DFT results

1. beta-Si3N4, Re_Si, charge 0, spin 1/2, about Cs symmetry, nucleus: N with 2 Si at 1.70 to 1.72 Å and 1 Re at 1.89 Å, 1.89 Å from the atom with the most spin: r2SCAN on HSE06 geometries ¹⁴N nuclear quadrupole coupling constant 0.82 MHz, Voronoi spin population of the atom 0.005 electrons
2. AlN, B_Al-Ca_Al pair, charge +1, spin 1, about C1 symmetry, nucleus: N with 3 Al at 1.88 to 1.95 Å and 1 Ca at 2.92 Å, with the most spin: r2SCAN on HSE06 geometries ¹⁴N nuclear quadrupole coupling constant 5.22 MHz, Voronoi spin population of the atom 0.793 electrons
3. h-BN, C_B-Vac_B pair, at the measured lattice, charge -1, spin 1/2, about Cs symmetry, nucleus: N with 3 B at 1.44 to 1.50 Å, 2.47 Å from the atom with the most spin: r2SCAN on HSE06 geometries ¹⁴N nuclear quadrupole coupling constant 0.28 MHz, Voronoi spin population of the atom 0.023 electrons
4. hexagonal La2O3 (space group P-3m1), Ge_La-N_O pair, charge +3, spin 1/2, on the O site with 4 La at a mean 2.39 Å, about C1 symmetry, nucleus: N with 1 O at 1.35 Å, 1 Ge at 1.91 Å and 2 La at 2.71 to 2.86 Å, part of the defect and with the most spin: PBEsol on HSE06 geometries (remark: the sign means little, as η is near 1) ¹⁴N nuclear quadrupole coupling constant 3.92 MHz
5. GaN, Li_Ga-O_N pair, charge +1, spin 1, about C1 symmetry, nucleus: N with 3 Ga at 1.90 to 1.92 Å and 1 Li at 1.94 Å, 3.35 Å from the atom with the most spin: r2SCAN on HSE06 geometries ¹⁴N nuclear quadrupole coupling constant -1.11 MHz, Voronoi spin population of the atom 0.133 electrons
6. sinoite (Si2N2O), Al_Si-B_Si pair, charge 0, spin 1, about C1 symmetry, nucleus: N with 1 B at 1.58 Å, 1 Si at 1.77 Å and 1 Al at 1.93 Å, with the most spin: r2SCAN on HSE06 geometries ¹⁴N nuclear quadrupole coupling constant 4.32 MHz, Voronoi spin population of the atom 0.784 electrons
7. HfZrO4 (space group Pc), N on O's site next to Sc on Hf's site, polar orthorhombic phase, Hf and Zr in alternate (001) planes, charge +1, spin 1/2, on the O site with 2 Hf and 1 Zr at a mean 2.11 Å, about C1 symmetry, nucleus: N with 1 O at 1.39 Å, 1 Sc at 2.08 Å and 1 Zr at 2.21 Å, part of the defect and with the most spin: r2SCAN on HSE06 geometries ¹⁴N nuclear quadrupole coupling constant -7.22 MHz, Voronoi spin population of the atom 0.762 electrons
8. cubic Y2O3, Ge_Y-N_O pair, charge +1, spin 1/2, on the Y site with 6 O at a mean 2.28 Å, about C1 symmetry, nucleus: N with 1 Ge at 1.86 Å and 3 Y at 2.54 to 2.64 Å, part of the defect and with the most spin: r2SCAN on HSE06 geometries (remark: the sign means little, as η is near 1) ¹⁴N nuclear quadrupole coupling constant -4.80 MHz
9. Ge, Al_Ge-N_Ge pair, at the measured lattice, charge -1, spin 1/2, about Cs symmetry, nucleus: N with 1 Al at 1.90 Å and 2 Ge at 1.94 to 1.95 Å, part of the defect, 2.87 Å from the atom with the most spin: r2SCAN on HSE06 geometries (remark: this charge is never the stable one; the sign means little, as η is near 1) ¹⁴N nuclear quadrupole coupling constant -2.56 MHz
10. baddeleyite (ZrO2), N_O-Si_Zr pair, charge +2, spin 1/2, on the O site with 3 Zr at a mean 2.09 Å, about C1 symmetry, nucleus: N with 1 O at 1.36 Å, 1 Si at 1.84 Å and 1 Zr at 2.24 Å, part of the defect and with the most spin: DD-PBE0 on HSE06 geometries (remark: the sign means little, as η is near 1) ¹⁴N nuclear quadrupole coupling constant -5.03 MHz